Simulation summary

transition-state theory on r2SCAN+rVV10 run on H/Si(110) surface, H-covered everywhere but the reaction site, reaction SnH4(g) → SnH3* + H* (dissociative adsorption) at two bonded surface atoms (bare Si and bare Si), slab model with a 1.25 nm² lateral cell (remark: this method missed its lab check on barriers) finished: log10 of the number of barrier crossings per second per free site from the gas at 1 Torr, 800 °C = 4.3, log10 of the number of barrier crossings per second per free site from the gas at 1 Torr, 1000 °C = 4.0, log10 k_ads→TS (k in s⁻¹) at 400 °C = 11.5, log10 k_ads→TS (k in s⁻¹) at 600 °C = 11.7, log10 k_ads→TS (k in s⁻¹) at 800 °C = 11.8, log10 k_ads→TS (k in s⁻¹) at 1000 °C = 11.8